crystal	symmetry	method	remark	result
InIrLa	P-62m	r2SCAN	-	electrons per atom (filled shells, La 5d) 2.2; band centre from the Fermi level (filled shells, La 5d) -2.57 eV; electrons per atom (filled shells, La 4f) 0.2; band centre from the Fermi level (filled shells, La 4f) -1.72 eV; electrons per atom (filled shells, Ir 5d) 8.1; band centre from the Fermi level (filled shells, Ir 5d) -2.20 eV
Au2Pd5Ca	I4/mmm	r2SCAN	metallic, and in good metals electrons carry most of the heat	bulk over shear modulus 3.17; longitudinal sound speed 4.06 km/s; transverse sound speed 1.91 km/s; mean sound speed 2.15 km/s; Debye temperature 252 K; minimum lattice thermal conductivity 0.68 W/(m K)